Calculated properties

Formula & System & Functional & Remark & Result \\
\hline
clean C54 TiSi$_{2}$(001) surface & surface Si atom (bonded to 3 Si and 4 Ti, and to O of the adsorbate; level with the adsorbate-free surface's top heavy atom) beside intact adsorbed acetic acid, coverage 0.64 per nm² & r2SCAN ΔSCF on r2SCAN+rVV10 geometries & its lab check passed, but had no case like this; the thin slab distorts; the surface is metastable, as it has a lower form & core-level Si 2p3/2 binding energy (from the Fermi level, calibrated to one measured line) 99.80 eV; core-level Si 2p3/2 binding-energy shift (relative to the substrate's own line) 0.83 eV; initial-state part of the Si 2p3/2 shift (relative to the substrate's own line) 0.81 eV; final-state (screening) part of the Si 2p3/2 shift (relative to the substrate's own line) 0.02 eV \\
Si(100)-(2×1), with one H on each dimer atom & surface Si atom (bonded to 3 Si, and to In of the adsorbate; level with the adsorbate-free surface's top heavy atom) beside the adsorbed product of the step Si-H* + InMe3 → Si-InMe2* + CH4, coverage 0.85 per nm² & r2SCAN ΔSCF on r2SCAN+rVV10 geometries & its lab check passed, but had no case like this; the product may have lower forms & core-level Si 2p3/2 binding energy (from the vacuum level of the adsorbate-free surface, calibrated to one measured line) 103.71 eV; core-level Si 2p3/2 binding-energy shift (relative to the substrate's own line) -0.14 eV; initial-state part of the Si 2p3/2 shift (relative to the substrate's own line) -0.16 eV; final-state (screening) part of the Si 2p3/2 shift (relative to the substrate's own line) 0.02 eV \\
SiO$_{2}$ (amorphous, Si-CH$_{3}$ coverage 4.1 nm⁻²) & surface Si atom (bonded to 2 O and C, and to O of the adsorbate; 1.8 Å below the adsorbate-free surface's top heavy atom) beside reacted tBuCOOH (turned into C6H13O2 (with CH3 from the slab, on Si)), coverage 0.69 per nm² & r2SCAN ΔSCF on r2SCAN+rVV10 geometries & its lab check passed, but had no case like this; one small patch, and a learned potential made the glass; other products may be lower & core-level Si 2p3/2 binding energy (from the vacuum level of the adsorbate-free surface, calibrated to one measured line) 107.01 eV; core-level Si 2p3/2 binding-energy shift (relative to the substrate's own line) -1.08 eV; initial-state part of the Si 2p3/2 shift (relative to the substrate's own line) -0.92 eV; final-state (screening) part of the Si 2p3/2 shift (relative to the substrate's own line) -0.16 eV \\
adsorbate-free (111) surface of CoSi$_{2}$ with Si/Co/Si as its top three atomic layers & surface Si atom (bonded to Co, and to F and N of the adsorbate; 0.6 Å above the adsorbate-free surface's top heavy atom) beside reacted NF3 (split into N (on Co and Si) and 3 × F (on Si)), coverage 0.91 per nm² & RPBE ΔSCF on r2SCAN+rVV10 geometries & its lab check passed, but had no case like this; other products may be lower & core-level Si 2p3/2 binding energy (from the Fermi level, calibrated to one measured line) 100.39 eV; core-level Si 2p3/2 binding-energy shift (relative to the substrate's own line) 0.90 eV \\
clean (10$\bar{1}$0)-oriented AlN surface & Si atom (in C4H12NSi; bonded to 2 C and N, and to N of the surface) of reacted SiMe2(NMe2)2 (split into C4H12NSi (on Al and N) and C2H6N (on Al)), coverage 1.08 per nm² & r2SCAN ΔSCF on r2SCAN+rVV10 geometries & its lab check passed, but had no case like this; other products may be lower & core-level Si 2p3/2 binding energy (from the vacuum level of the adsorbate-free surface, calibrated to one measured line) 106.17 eV \\
bare (010) surface of NiSi (space group Pnma, b < a and b < c) & Si atom (bonded to 3 H and N, and to 2 Ni of the surface) of intact adsorbed trisilylamine, coverage 0.89 per nm² & r2SCAN ΔSCF on r2SCAN+rVV10 geometries & its lab check passed, but had no case like this; the thin slab distorts; the surface is metastable, as it has a lower form; partly dissociated, with a bond stretched by over 18%; at best metastable, as a reacted form is lower & core-level Si 2p3/2 binding energy (from the Fermi level, calibrated to one measured line) 101.11 eV; core-level Si 2p3/2 binding-energy shift (relative to the substrate's own line) 1.54 eV; initial-state part of the Si 2p3/2 shift (relative to the substrate's own line) 0.84 eV; final-state (screening) part of the Si 2p3/2 shift (relative to the substrate's own line) 0.70 eV \\
clean (110)-oriented RuAl surface & Si atom (bonded to 3 C and Cl) of intact adsorbed SiMe3Cl, coverage 1.00 per nm² & r2SCAN ΔSCF on r2SCAN+rVV10 geometries & its lab check passed, but had no case like this; at best metastable, as a reacted form is lower; the hole is probably overscreened in this small cell & core-level Si 2p3/2 binding energy (from the Fermi level, calibrated to one measured line) 101.47 eV \\
OH-terminated amorphous InGaZnO$_{4}$ (6.9 OH nm⁻²) & Si atom (bonded to 3 H and N, and to O of the surface) of intact adsorbed SiH3(NMe2), coverage 0.86 per nm² & HSE06 ΔSCF on r2SCAN+rVV10 geometries & its lab check passed, but had no case like this; one small patch, and a learned potential made the glass; the surface is metastable, as it has a lower form; partly dissociated, with a bond stretched by over 18% & core-level Si 2p3/2 binding energy (from the vacuum level of the adsorbate-free surface, calibrated to one measured line) 105.90 eV \\
(100)-oriented Si$_{0.5}$Ge$_{0.5}$ with a bare surface (tilted dimers, p(2×2) superstructure) & surface Si atom (bonded to Si and 2 Ge; 0.9 Å below the surface's top heavy atom; one of 2 alike) & r2SCAN ΔSCF on r2SCAN+rVV10 geometries & one random arrangement of the alloy; less sure, as electrons probably drifted into a level that the hole pulls down & core-level Si 2p3/2 binding energy (from the vacuum level, calibrated to one measured line) 104.31 eV; core-level Si 2p3/2 binding-energy shift (relative to the substrate's own line) 0.10 eV; final-state (screening) part of the Si 2p3/2 shift (relative to the substrate's own line) -0.33 eV \\
gaseous (diisopropylamino)silane (SiH3(NiPr2)) & Si atom (bonded to 3 H and N), isolated molecule & RPBE ΔSCF on r2SCAN+rVV10 geometries & - & core-level Si 2p3/2 binding energy (from the vacuum level, calibrated to one measured line) 106.35 eV; core-level Si 2p3/2 binding-energy shift (relative to Si bonded to 4 H in gaseous SiH4) -0.75 eV \\
bare Ru(0001) surface & Si atom (in SiH; bonded to H, and to 3 Ru of the surface; one of 2 alike) of reacted Si2H6 (split into H2Si2 (on Ru) and 4 × H (on Ru)), coverage 0.99 per nm² & r2SCAN ΔSCF on r2SCAN+rVV10 geometries & its lab check passed, but had no case like this; other products may be lower & core-level Si 2p3/2 binding energy (from the Fermi level, calibrated to one measured line) 99.37 eV \\
bare Rh(111) surface & Si atom (in C4H12N2Si; bonded to 2 N, and to 3 Rh of the surface) of reacted SiH2(NMe2)2 (split into C4H12N2Si (on Rh) and 2 × H (on Rh)), coverage 1.01 per nm² & r2SCAN ΔSCF on r2SCAN+rVV10 geometries & its lab check passed, but had no case like this; other products may be lower & core-level Si 2p3/2 binding energy (from the Fermi level, calibrated to one measured line) 99.96 eV \\
Mo(110) with half a monolayer of O adsorbed at three-fold hollows in a (2×1) pattern & Si atom (in C3H9Si; bonded to 3 C, and to O of the surface) of reacted SiMe3(OMe) (split into C3H9Si (on O) and CH3O (on Mo)), coverage 0.89 per nm² & PBEsol ΔSCF on r2SCAN+rVV10 geometries & its lab check passed, but had no case like this; other products may be lower & core-level Si 2p3/2 binding energy (from the Fermi level, calibrated to one measured line) 101.04 eV \\
gaseous silylene (SiH2) & Si atom (bonded to 2 H), isolated molecule & HSE06 ΔSCF on r2SCAN+rVV10 geometries & - & core-level Si 2p3/2 binding energy (from the vacuum level, calibrated to one measured line) 108.31 eV; core-level Si 2p3/2 binding-energy shift (relative to Si bonded to 4 H in gaseous SiH4) 1.21 eV \\
bare Al(111) surface & Si atom (in C3H9Si; bonded to 3 C, and to Al of the surface) of the adsorbed product of the step SiMe3(NMe2) → SiMe3* + NMe2*, coverage 0.91 per nm² & PBEsol ΔSCF on r2SCAN+rVV10 geometries & its lab check passed, but had no case like this; the product may have lower forms & core-level Si 2p3/2 binding energy (from the Fermi level, calibrated to one measured line) 99.43 eV \\
bare Cu(111) & Si atom (bonded to 3 H, and to 2 Cu of the surface; one of 2 alike) of intact adsorbed Si3H8, coverage 1.14 per nm² & PBEsol ΔSCF on r2SCAN+rVV10 geometries & its lab check passed, but had no case like this; partly dissociated, with a bond stretched by over 18% & core-level Si 2p3/2 binding energy (from the Fermi level, calibrated to one measured line) 99.86 eV \\